Computed values

Compound, Symmetry, Case, Functional, Remark, Result
InSn4, P6/mmm, -, PBEsol, -, bulk modulus 53 GPa
BHSe, P63mc, "temperature: 300, grain: 20", Boltzmann equation in r2SCAN+rVV10, -, "r2SCAN BTE lattice thermal conductivity at 300 K, averaged over x, y and z 27.96 W m⁻¹ K⁻¹; lattice thermal conductivity along the least conductive direction at 300 K (BTE, r2SCAN) 1.82 W m⁻¹ K⁻¹; κph anisotropy ratio (max/min, 300 K, r2SCAN-BTE) 22.58; mean ratio of phonon line width to phonon frequency at 300 K (DFT-BTE, r2SCAN) 1.27 %; off-diagonal share of the lattice thermal conductivity at 300 K from r2SCAN Boltzmann transport 0.54 %; average lattice thermal conductivity at 300 K for a grain size of 20 nm (r2SCAN+rVV10) 7.3 W m⁻¹ K⁻¹"
MgBe2O3, "Imm2, no. 44", -, r2SCAN, -, bulk modulus 182 GPa
Bi2Se2S, Pnma, -, HSE06+D3, -, total magnetic moment per atom 0.00 Bohr magnetons per atom
Y2B5, "P21/c, no. 14", -, r2SCAN, -, bulk modulus 131 GPa
MgGa2GeN4, "Cmc21, no. 36", temperature: 300, HSE06, -, "lattice thermal conductivity along the most conductive direction at 300 K from the Boltzmann transport equation with HSE06 98.59 W m⁻¹ K⁻¹; directionally averaged lattice thermal conductivity κL of the isotopically pure crystal at 300 K from the HSE06 phonon BTE 95.47 W m⁻¹ K⁻¹; relative weight of the four-phonon channel in the scattering of phonons that carry heat, from HSE06-based Boltzmann transport at 300 K 2.4 %; thermal-conductivity-weighted median phonon mean free path at 300 K from HSE06 BTE calculations 478.8 nm; lattice thermal conductivity along the a axis at 300 K from the Boltzmann transport equation with HSE06 82.31 W m⁻¹ K⁻¹; lattice contribution to the thermal conductivity along b at 300 K (Boltzmann transport, HSE06 hybrid functional) 85.04 W m⁻¹ K⁻¹"
Ca5YPbCBiO, "Pmmm, no. 47", -, revTPSS, -, theoretical density 5.15 g/cm³; DOS at EF 0.05 per eV per atom
P4Se3, "R3m, no. 160", -, r2SCAN+rVV10, -, bulk modulus 10 GPa
MgSb2, "Immm, no. 71", (001) slab, r2SCAN+rVV10, -, surface energy per unit area 0.48 J/m^2
TaAu, "P4/nmm, no. 129", -, r2SCAN, -, V/N 17.5 A^3/atom
AlSi, "P-1, no. 2", -, time-dependent r2SCAN, -, main peak position of the TDDFT energy-loss function 15.5 eV
TiNbO4, "P21212, no. 18", -, r2SCAN+U, -, V/N 11.3 A^3/atom
MgZn4InAlO8, "P21/c, no. 14", -, r2SCAN, or more, hole effective mass in the heaviest direction 50 m_e
Li8ZrW6N12, "C2/m, no. 12", -, r2SCAN, -, V/N 9.2 A^3/atom
Pt5SiSb, "P4/mmm, no. 123", -, r2SCAN, -, heat of formation -0.44 eV atom⁻¹
ScAsS3, Pnma, -, r2SCAN+rVV10, -, computed energy gap 1.25 eV